| Compound | Symmetry | Functional | Result |
|---|---|---|---|
| MoNb<sub>2</sub>O<sub>6</sub> | P4<sub>2</sub>/mnm | r²SCAN+rVV10 | average volume per atom 11.6 Å³ per atom |
| carlfriesite (CaTe<sub>3</sub>O<sub>8</sub>) | - | DFT-r2SCAN | computed band-gap energy 2.92 eV |